We ran r2SCAN meta-GGA on HfTaSn (space group I4/mmm) and found that its C11 is 158 GPa, its C12 is 147 GPa, its C13 is 101 GPa, its C33 is 271 GPa, its C44 is 36.9 GPa and its C66 is 142 GPa.
When Y₂Pt₂Ga (space group C2/c) is calculated with r2SCAN meta-GGA, the C46 is 9.7 GPa.
When Mg₂Zn₂Al₃ (space group C2/m) is calculated with r2SCAN meta-GGA, the C11 is 119 GPa, the C12 is 38.3 GPa, the C13 is 47.0 GPa, the C22 is 122 GPa, the C23 is 53.0 GPa and the C33 is 97.6 GPa.
We ran r2SCAN meta-GGA on YPd₂Cu₃ (space group P6/mmm) and found that its C11 is 207 GPa, its C12 is 104 GPa, its C13 is 87.8 GPa, its C33 is 246 GPa and its C44 is 45.6 GPa.
When Pd5Pt3 (space group R-3m) is calculated with r2SCAN meta-GGA, the C11 is 318 GPa, the C12 is 174 GPa, the C13 is 155 GPa, the C33 is 321 GPa, the C44 is 52.7 GPa and the C14 is 21.6 GPa.
When Zr₄Rh₃Ge (space group Pm) is calculated with r2SCAN meta-GGA, the C44 is 66.4 GPa, the C55 is 35.3 GPa, the C66 is 70.3 GPa, the C15 is -0.6 GPa, the C25 is 0.2 GPa and the C35 is -6.5 GPa.
When Y₃Pt₂AgIn₃ (space group P6̄2m) is calculated with r2SCAN meta-GGA, the C11 is 163 GPa, the C12 is 62.5 GPa, the C13 is 80.7 GPa, the C33 is 118 GPa and the C44 is 59.3 GPa.
When Y₃Pt₄In₂ (space group C2/m) is calculated with r2SCAN meta-GGA, the C11 is 124 GPa, the C12 is 97.5 GPa, the C13 is 77.2 GPa, the C22 is 172 GPa, the C23 is 114 GPa and the C33 is 144 GPa.